## trigonal CsRbCd2As2 (P-3m1, no. 164)
PBEsol results
VRH shear modulus G: 17.08 GPa
E_Hill: 42.52 GPa
elastic stiffness c11: 75.20 GPa
elastic stiffness c12: 31.29 GPa
elastic stiffness c13: 8.75 GPa
elastic stiffness c33: 32.79 GPa

## monoclinic BaNi2Si2 (C2/m, no. 12)
MACE-MPA-0 (machine-learned potential) results
VRH shear modulus G: 39.75 GPa
E_Hill: 100.6 GPa
Poisson's ratio from the Hill-averaged bulk and shear moduli: 0.266
polycrystalline longitudinal elastic wave velocity vl: 4.934 km s⁻¹
S-wave velocity of the polycrystalline material: 2.787 km s⁻¹
elastic-constant Debye temperature TD: 339.0 K

## trigonal Ga2Al2AsBi3 (P3m1, no. 156)
PET-OMat-S (machine-learned potential) results
VRH shear modulus G: 22.34 GPa
E_Hill: 56.37 GPa
elastic stiffness c11: 71.01 GPa
elastic stiffness c12: 28.71 GPa
elastic stiffness c13: 17.41 GPa
elastic stiffness c33: 85.57 GPa

## monoclinic Cu2Au2SnPbO4 (C2, no. 5)
SevenNet-l3i5 (machine-learned potential) results
VRH shear modulus G: 12.09 GPa
E_Hill: 32.67 GPa
Poisson's ratio from the Hill-averaged bulk and shear moduli: 0.351
polycrystalline longitudinal elastic wave velocity vl: 2.348 km s⁻¹
S-wave velocity of the polycrystalline material: 1.125 km s⁻¹
elastic-constant Debye temperature TD: 150.0 K

## orthorhombic Cs2CdSe2 (Ibam, no. 72)
MACE-MPA-0 (machine-learned potential) results
VRH shear modulus G: 4.73 GPa
E_Hill: 12.89 GPa
highest Γ-point phonon frequency of the simulation cell: 163.5 cm-1
Poisson's ratio from the Hill-averaged bulk and shear moduli: 0.362
polycrystalline longitudinal elastic wave velocity vl: 2.216 km s⁻¹
S-wave velocity of the polycrystalline material: 1.031 km s⁻¹

## tetragonal RbNaCd2P2 (P4mm, no. 99)
PET-MAD-S 1.6 (machine-learned potential) results
VRH shear modulus G: 14.75 GPa
E_Hill: 37.18 GPa
elastic stiffness c11: 68.50 GPa
elastic stiffness c12: 11.25 GPa
elastic stiffness c13: 15.58 GPa
elastic stiffness c33: 28.31 GPa

## rhombohedral MgZnSc4O8 (R3m, no. 160)
PBEsol results
VRH shear modulus G: 67.48 GPa
E_Hill: 177.7 GPa
elastic stiffness c11: 277.5 GPa
elastic stiffness c12: 119.9 GPa
elastic stiffness c13: 104.8 GPa

## trigonal SrLaAu2P2 (P-3m1, no. 164)
PET-OMAD-S (machine-learned potential) results
VRH shear modulus G: 41.72 GPa
E_Hill: 106.3 GPa
elastic stiffness c11: 156.8 GPa
elastic stiffness c12: 61.00 GPa
elastic stiffness c13: 46.21 GPa
elastic stiffness c33: 104.1 GPa

## tetragonal Al3P2N (I-4m2, no. 119)
LDA results
VRH shear modulus G: 59.17 GPa
E_Hill: 150.7 GPa
elastic stiffness c11: 210.1 GPa
elastic stiffness c12: 53.22 GPa
elastic stiffness c13: 84.99 GPa

## tetragonal Sr4ZnAu (P4/mmm, no. 123)
MACE-MPA-0 (machine-learned potential) results
VRH shear modulus G: 6.81 GPa
E_Hill: 18.39 GPa
elastic stiffness c11: 30.32 GPa
elastic stiffness c12: 24.30 GPa
elastic stiffness c13: 7.20 GPa
elastic stiffness c33: 46.24 GPa

## SrCa2O3 (P-3m1)
rigid-ion Morse (force field) results
VRH shear modulus G: 56.26 GPa
E_Hill: 142.8 GPa
elastic stiffness c11: 172.4 GPa
elastic stiffness c12: 58.20 GPa
elastic stiffness c13: 76.87 GPa
elastic stiffness c33: 157.6 GPa

## cubic LiScAgAl (F-43m, no. 216)
MACE-MPA-0 (machine-learned potential) results
VRH shear modulus G: 38.58 GPa
E_Hill: 97.83 GPa
elastic stiffness c11: 95.94 GPa
elastic stiffness c12: 57.48 GPa
elastic stiffness c44: 61.28 GPa
Poisson's ratio from the Hill-averaged bulk and shear moduli: 0.268

## Na2BaSnCl6 (R3)
PET-OMAD-S (machine-learned potential) results
VRH shear modulus G: 6.96 GPa
E_Hill: 18.77 GPa
elastic stiffness c11: 29.87 GPa
elastic stiffness c12: 19.33 GPa
elastic stiffness c13: 14.89 GPa
elastic stiffness c33: 27.98 GPa

## cubic MgY3N (Pm-3m, no. 221)
WC results
VRH shear modulus G: 50.99 GPa
E_Hill: 125.6 GPa
elastic stiffness c11: 137.9 GPa
elastic stiffness c12: 48.02 GPa
elastic stiffness c44: 55.46 GPa
Poisson's ratio from the Hill-averaged bulk and shear moduli: 0.232

## monoclinic HgZn3Se2Te2 (Pm, no. 6)
Stillinger-Weber (force field) results
VRH shear modulus G: 24.93 GPa
E_Hill: 65.96 GPa
Poisson's ratio from the Hill-averaged bulk and shear moduli: 0.323
polycrystalline longitudinal elastic wave velocity vl: 3.903 km s⁻¹
S-wave velocity of the polycrystalline material: 1.994 km s⁻¹
elastic-constant Debye temperature TD: 222.2 K

## In2Ga5Sb7 (R3m)
PET-OMAD-S (machine-learned potential) results
VRH shear modulus G: 23.32 GPa
E_Hill: 59.66 GPa
elastic stiffness c11: 80.59 GPa
elastic stiffness c12: 28.56 GPa
elastic stiffness c13: 24.35 GPa
elastic stiffness c33: 89.47 GPa

## BaAgGe3 (I4mm)
PET-OMAD-S (machine-learned potential) results
VRH shear modulus G: 26.48 GPa
E_Hill: 69.29 GPa
elastic stiffness c11: 88.11 GPa
elastic stiffness c12: 52.01 GPa
elastic stiffness c13: 43.61 GPa
elastic stiffness c33: 87.81 GPa

## rhombohedral CaCdSe2 (R-3m, no. 166)
AM05 results
VRH shear modulus G: 29.95 GPa
E_Hill: 76.90 GPa
elastic stiffness c11: 101.1 GPa
elastic stiffness c12: 39.34 GPa
elastic stiffness c13: 41.49 GPa

## monoclinic K3NaN4F2 (Cm, no. 8)
PET-MAD-S 1.6 (machine-learned potential) results
VRH shear modulus G: 14.94 GPa
E_Hill: 38.10 GPa
Poisson's ratio from the Hill-averaged bulk and shear moduli: 0.275
polycrystalline longitudinal elastic wave velocity vl: 4.547 km s⁻¹
S-wave velocity of the polycrystalline material: 2.534 km s⁻¹
elastic-constant Debye temperature TD: 328.5 K

## Mn2Fe2PdNi (P2/m)
MACE-MPA-0 (machine-learned potential) results
VRH shear modulus G: 69.40 GPa
E_Hill: 169.2 GPa
Poisson's ratio from the Hill-averaged bulk and shear moduli: 0.219
polycrystalline longitudinal elastic wave velocity vl: 4.738 km s⁻¹
S-wave velocity of the polycrystalline material: 2.843 km s⁻¹
elastic-constant Debye temperature TD: 403.9 K

## Be2Pb2P3Sb (C2)
HSE06 results
VRH shear modulus G: 43.07 GPa
E_Hill: 105.8 GPa
Poisson's ratio from the Hill-averaged bulk and shear moduli: 0.229
polycrystalline longitudinal elastic wave velocity vl: 4.529 km s⁻¹
S-wave velocity of the polycrystalline material: 2.686 km s⁻¹
elastic-constant Debye temperature TD: 313.7 K

## orthorhombic W3Pt6CoCu2 (Cmmm, no. 65)
SevenNet-l3i5 (machine-learned potential) results
VRH shear modulus G: 90.05 GPa
E_Hill: 239.9 GPa
highest Γ-point phonon frequency of the simulation cell: 213.1 cm-1
mixing energy relative to WPt2Cu and WPt2Co in the P4/mmm structure: 5.159 meV/atom
Poisson's ratio from the Hill-averaged bulk and shear moduli: 0.332
polycrystalline longitudinal elastic wave velocity vl: 4.451 km s⁻¹

## TiMoC (P31m)
PET-OMat-S (machine-learned potential) results
VRH shear modulus G: 106.5 GPa
E_Hill: 277.3 GPa
elastic stiffness c11: 371.0 GPa
elastic stiffness c12: 161.0 GPa
elastic stiffness c13: 165.7 GPa
elastic stiffness c33: 376.0 GPa

## orthorhombic GaAl2P3 (C222, no. 21)
r2SCAN results
VRH shear modulus G: 53.85 GPa
E_Hill: 134.7 GPa
Poisson's ratio from the Hill-averaged bulk and shear moduli: 0.251
calculated Vickers hardness (empirical relation): 8.131 GPa
polycrystalline longitudinal elastic wave velocity vl: 7.424 km s⁻¹

## rhombohedral Sc6AlN7 (R-3, no. 148)
PBEsol results
VRH shear modulus G: 161.4 GPa
E_Hill: 387.8 GPa
elastic stiffness c11: 438.9 GPa
elastic stiffness c12: 108.9 GPa
elastic stiffness c13: 99.69 GPa
elastic stiffness c33: 451.0 GPa

## orthorhombic TiRhNiCu (Pmmm, no. 47)
MACE-MPA-0 (machine-learned potential) results
VRH shear modulus G: 86.16 GPa
E_Hill: 224.6 GPa
Poisson's ratio from the Hill-averaged bulk and shear moduli: 0.303
polycrystalline longitudinal elastic wave velocity vl: 5.928 km s⁻¹
S-wave velocity of the polycrystalline material: 3.148 km s⁻¹
elastic-constant Debye temperature TD: 445.0 K

## trigonal BeCdHgTe3 (P3m1, no. 156)
PET-OMat-S (machine-learned potential) results
VRH shear modulus G: 15.63 GPa
E_Hill: 41.32 GPa
elastic stiffness c11: 56.94 GPa
elastic stiffness c12: 27.07 GPa
elastic stiffness c13: 26.11 GPa
elastic stiffness c33: 78.78 GPa

## trigonal TaNbW2C2 (P3m1, no. 156)
MACE-MPA-0 (machine-learned potential) results
VRH shear modulus G: 89.22 GPa
E_Hill: 241.6 GPa
elastic stiffness c11: 427.4 GPa
elastic stiffness c12: 181.1 GPa
elastic stiffness c13: 201.2 GPa
elastic stiffness c33: 468.1 GPa

## orthorhombic In2SnTeO8 (Cmmm, no. 65)
MACE-MPA-0+D3(BJ) (machine-learned potential) results
VRH shear modulus G: 68.00 GPa
E_Hill: 178.9 GPa
Poisson's ratio from the Hill-averaged bulk and shear moduli: 0.315
polycrystalline longitudinal elastic wave velocity vl: 6.183 km s⁻¹
S-wave velocity of the polycrystalline material: 3.212 km s⁻¹
elastic-constant Debye temperature TD: 458.9 K

## orthorhombic NbW2C2N (Amm2, no. 38)
PET-OMat-S (machine-learned potential) results
VRH shear modulus G: 244.7 GPa
E_Hill: 596.9 GPa
Poisson's ratio from the Hill-averaged bulk and shear moduli: 0.220
polycrystalline longitudinal elastic wave velocity vl: 7.299 km s⁻¹
S-wave velocity of the polycrystalline material: 4.374 km s⁻¹
elastic-constant Debye temperature TD: 652.0 K

## monoclinic Ag4Ge2Te5S (Cm, no. 8)
PBEsol results
VRH shear modulus G: 14.35 GPa
E_Hill: 39.18 GPa
highest Γ-point phonon frequency of the simulation cell: 277.7 cm-1
mixing energy relative to Ag2GeS3 and Ag2GeTe3 in the Cmc21 structure: 16.95 meV/atom
Poisson's ratio from the Hill-averaged bulk and shear moduli: 0.365
polycrystalline longitudinal elastic wave velocity vl: 3.350 km s⁻¹

## orthorhombic VMoSi2 (Pmm2, no. 25)
PET-OMAD-S (machine-learned potential) results
VRH shear modulus G: 47.99 GPa
E_Hill: 132.6 GPa
Poisson's ratio from the Hill-averaged bulk and shear moduli: 0.382
polycrystalline longitudinal elastic wave velocity vl: 6.367 km s⁻¹
S-wave velocity of the polycrystalline material: 2.787 km s⁻¹
elastic-constant Debye temperature TD: 392.1 K